| crystal | symmetry | method | result |
|---|---|---|---|
| GaPt<sub>6</sub>Sr<sub>2</sub>B | R-3m, No. 166 | r2SCAN meta-GGA | mean atoms-in-molecules (AIM) charge on Sr 1.43 e; mean atoms-in-molecules (AIM) charge on Pt -0.63 e; mean atoms-in-molecules (AIM) charge on Ga 0.58 e; mean atoms-in-molecules (AIM) charge on B 0.32 e |
| ZnFe<sub>3</sub>P<sub>4</sub>O<sub>14</sub> | P2<sub>1</sub>/c, No. 14 | r2SCAN+U | mean atoms-in-molecules (AIM) charge on Zn 1.47 e; mean atoms-in-molecules (AIM) charge on Fe 1.54 e; mean atoms-in-molecules (AIM) charge on P 3.88 e; mean atoms-in-molecules (AIM) charge on O -1.54 e |
| BaInSb | Pnma | r2SCAN+rVV10 | mean atoms-in-molecules (AIM) charge on Ba 1.30 e; mean atoms-in-molecules (AIM) charge on In -0.01 e; mean atoms-in-molecules (AIM) charge on Sb -1.29 e |
| C6H10FNO4 | P-1 | r2SCAN+rVV10 | mean atoms-in-molecules (AIM) charge on C 0.77 e; mean atoms-in-molecules (AIM) charge on H 0.23 e; mean atoms-in-molecules (AIM) charge on O -1.22 e; mean atoms-in-molecules (AIM) charge on N -1.32 e; mean atoms-in-molecules (AIM) charge on F -0.67 e |
| Au<sub>3</sub>CaGe | P4/nmm, No. 129 | r2SCAN meta-GGA | mean atoms-in-molecules (AIM) charge on Ca 1.51 e; mean atoms-in-molecules (AIM) charge on Au -0.56 e; mean atoms-in-molecules (AIM) charge on Ge 0.18 e |
| ErYO<sub>4</sub>H<sub>2</sub> | Pm, No. 6 | r2SCAN meta-GGA | mean atoms-in-molecules (AIM) charge on Er 2.20 e; mean atoms-in-molecules (AIM) charge on Y 2.24 e; mean atoms-in-molecules (AIM) charge on O -1.39 e; mean atoms-in-molecules (AIM) charge on H 0.56 e |
| Nb<sub>2</sub>Ti<sub>3</sub>C<sub>4</sub> | C2/m, No. 12 | r2SCAN meta-GGA | mean atoms-in-molecules (AIM) charge on Ti 1.68 e; mean atoms-in-molecules (AIM) charge on Nb 1.28 e; mean atoms-in-molecules (AIM) charge on C -1.90 e |
| Y4GaSbN | Cmcm | r2SCAN meta-GGA | mean atoms-in-molecules (AIM) charge on Y 1.59 e; mean atoms-in-molecules (AIM) charge on Ga -2.28 e; mean atoms-in-molecules (AIM) charge on Sb -2.08 e; mean atoms-in-molecules (AIM) charge on N -2.02 e |
| Ti<sub>4</sub>SiN<sub>2</sub> | Cmcm, No. 63 | r2SCAN meta-GGA | mean atoms-in-molecules (AIM) charge on Ti 1.38 e; mean atoms-in-molecules (AIM) charge on Si -1.77 e; mean atoms-in-molecules (AIM) charge on N -1.88 e |
| SnCr<sub>3</sub>Cu<sub>2</sub>S<sub>8</sub> | R-3m, No. 166 | r2SCAN meta-GGA | mean atoms-in-molecules (AIM) charge on Cu 0.64 e; mean atoms-in-molecules (AIM) charge on Cr 1.40 e; mean atoms-in-molecules (AIM) charge on Sn 1.69 e; mean atoms-in-molecules (AIM) charge on S -0.90 e |
| Cu<sub>3</sub>Bi<sub>4</sub>BaO<sub>12</sub> | Im-3, No. 204 | r2SCAN+U | mean atoms-in-molecules (AIM) charge on Ba 1.56 e; mean atoms-in-molecules (AIM) charge on Bi 2.21 e; mean atoms-in-molecules (AIM) charge on Cu 1.17 e; mean atoms-in-molecules (AIM) charge on O -1.16 e |
| zinc germanium arsenide | P-4m2, No. 115 | r2SCAN meta-GGA | mean atoms-in-molecules (AIM) charge on Zn 0.56 e; mean atoms-in-molecules (AIM) charge on Ge 0.53 e; mean atoms-in-molecules (AIM) charge on As -0.54 e |